formula	space group	method	remark	magnetic moment [μB per atom]
W3O4Cl8	P1, triclinic	r2SCAN meta-GGA	-	0.00
Ag3CuF6	I4/m, tetragonal	r2SCAN+rVV10	-	0.00
BaThF6	P-6, hexagonal	PBE0	-	0.00
IrOF2	C2/c, monoclinic	r2SCAN meta-GGA	the magnetic order is undecided	0.04
Ba2CrVO6	Fm-3m, cubic	r2SCAN meta-GGA	-	0.00
Tl2TeI6	P4/mnc, tetragonal	r2SCAN+rVV10	-	0.00
zircon-type yttrium chromate(V)	-	r2SCAN+U+rVV10	-	0.17
Ni2BeSi2	P-3m1, trigonal	r2SCAN meta-GGA	-	0.00
Na3Mn2SbO6	C2/m	DFT (PBE)	-	0.00
Mo2Mn4AlSi	R-3m, rhombohedral	r2SCAN meta-GGA	the magnetic order is undecided	1.33
potassium hexachloroniobate(V)	P-4n2, tetragonal	r2SCAN+rVV10	-	0.00
Cu2CoAlS4	P-4m2, tetragonal	r2SCAN meta-GGA	-	0.00
RbV3Sb5	P6/mmm, hexagonal	DFT (PBEsol)	-	0.00
YGa2	P6/mmm, hexagonal	r2SCAN meta-GGA	-	0.00
Ru2SiAs	Pmn21	r2SCAN meta-GGA	-	0.00
CaZn(CO3)2	P-4, tetragonal	HSE06 hybrid DFT	-	0.00